First-principles data

* a-SiO2, 2.1 –OSiMe3 + 2.1 –OH per nm², one impact of a neutral 50 eV Ar atom, incident along the surface normal, on a trajectory passing 1.65 Å from the H atom 1.5 Å above the top and 0.92 Å from the O atom 1.2 Å below the top, substrate at 0 K: r2SCAN molecular dynamics (remark: not checked against measurements; the slab is thin for this impact; one trajectory, not a mean; a learned potential made the glass) exit angle of the transmitted Ar (from the normal) 21 degrees, scattering angle of the transmitted Ar (from its incident direction) 21 degrees